Calculated properties

When Cs3TlW2S8 (space group P-3m1) is calculated with r2SCAN+rVV10, the S 3p electron count per atom (filled states) is 4.6 and the band center ε_3p − E_VBM of occupied S states is -1.75 eV. When KLiPtCl6 (space group P312) is calculated with r2SCAN+rVV10, the K 3p electron count per atom (filled states) is 6.0, the band center ε_3p − E_VBM of occupied K states is -11.60 eV, the Pt 5d electron count per atom (filled states) is 8.0, the band center ε_5d − E_VBM of occupied Pt states is -3.34 eV, the Cl 3p electron count per atom (filled states) is 5.4 and the band center ε_3p − E_VBM of occupied Cl states is -1.74 eV. We ran r2SCAN on thortveitite-type Sc2Ge2O7 (space group C2/m) and found that its Sc 3d electron count per atom (filled states) is 1.1, its band center ε_3d − E_VBM of occupied Sc states is -2.36 eV, its Ge 4s electron count per atom (filled states) is 0.5, its band center ε_4s − E_VBM of occupied Ge states is -6.81 eV, its Ge 4p electron count per atom (filled states) is 0.9 and its band center ε_4p − E_VBM of occupied Ge states is -3.75 eV. We ran r2SCAN on Li4PbPdO6 (space group C2, #5) and found that its Pb 6s electron count per atom (filled states) is 0.9, its band center ε_6s − E_VBM of occupied Pb states is -6.89 eV, its Pb 6p electron count per atom (filled states) is 0.9, its band center ε_6p − E_VBM of occupied Pb states is -3.70 eV, its Pd 4d electron count per atom (filled states) is 7.9 and its band center ε_4d − E_VBM of occupied Pd states is -3.46 eV.